Simulation summary

When a neutral Si vacancy (site 6 of 9) in GeSi9 (space group Cm) (30-atom cell) is calculated with DFT-r2SCAN, the calculated gap between filled and empty levels is 0.000 eV. When Sb_Si (next to 1 Si and 3 Sn) in trigonal Sn3Si8Ge (space group P31m, No. 157) (doped with 12.5% antimony) is calculated with rev-vdW-DF2, the calculated gap between filled and empty levels is 0.000 eV. We ran DFT-PBEsol on N_O in alpha-quartz GeO2 (doped with 16.7% nitrogen) and found that its calculated gap between filled and empty levels is 0.714 eV. We ran DFT-HSE06 on O substituting for F (next to 1 Co) in NaCoF4 (space group Cmmm) (6.25% O) and found that its calculated gap between filled and empty levels is 3.103 eV, its net spin moment of the cell is 13 μB and its largest spin moment on one atom is 3.296 μB. We ran vdW-DF2 on Nb_Sn (site 1 of 4) in monoclinic Sn4S5Se3 (space group Pm, No. 6) (doped with 25% niobium) and found that its calculated gap between filled and empty levels is 0.000 eV. When Ga_Ge (site 4 of 4) in trigonal Sn3Ge4Si5 (space group P3m1, No. 156) (site fraction 1/12) is calculated with DFT-r2SCAN, the calculated gap between filled and empty levels is 0.000 eV. We ran DFT-PBEsol on Au2Pb (space group C2/m) (under +2.4% of biaxial strain in the (110) plane) and found that its calculated gap between filled and empty levels is 0.000 eV. We ran DFT-PBE on In substituting for Si (site 8 of 12) in GeSi3 (space group P3m1) (1 in 48) and found that its calculated gap between filled and empty levels is 0.000 eV. When Sb_Te (site 2 of 2) in orthorhombic Mg2Hg2SeTe3 (space group Pmm2, No. 25) (doped with 16.7% antimony) is calculated with DFT-PBE (remark: doubtful: the moment doesn't fit the electron count, so bands are partly filled on this k-mesh), the calculated gap between filled and empty levels is 0.000 eV. When Ti_Pt⁰ (next to 3 Ge, 1 Si and 4 Ti) in rhombohedral Ti2Pt2GeSi (space group R3m, No. 160) (supercell of 24 atoms) is calculated with DFT-PBE, the calculated gap between filled and empty levels is 0.000 eV. We ran DFT-PBEsol on P_Se (site 1 of 6) in trigonal W3MoSe6Te2 (space group P3m1, No. 156) (doped with 5.56% phosphorus) and found that its calculated gap between filled and empty levels is 0.000 eV. When Cu substituting for Mg (site 1 of 2) in Mg2CdSnO4 (space group Pm) (1 in 8) is calculated with rev-vdW-DF2, the calculated gap between filled and empty levels is 0.000 eV.